reaction Co(iPr-amd)* → Co* + iPr-amd* on Co/Si-terminated CoSi2(110), iPr-amd: N,N'-diisopropylacetamidinate
functional: harmonic transition-state theory on optB88-vdW//rev-vdW-DF2
remark: the same calculation in rev-vdW-DF2 missed its lab check on barriers
log10 of the forward rate coefficient in s⁻¹ at 200 °C: 8.3
log10 of the forward rate coefficient in s⁻¹ at 300 °C: 9.0
log10 of the forward rate coefficient in s⁻¹ at 400 °C: 9.5
base-10 logarithm of the per-site reverse rate constant in s⁻¹ at 300 °C and unit coverages: 5.8

gas-phase dissociative ionization e⁻ + ZnEt2(py) → ZnEt(py)⁺ + C2H5 + 2 e⁻, py: pyridine
functional: r²SCAN-D4//ωB97X-D3(BJ)
remark: not checked against measurements
thermochemical threshold at 0 K: 7.21 eV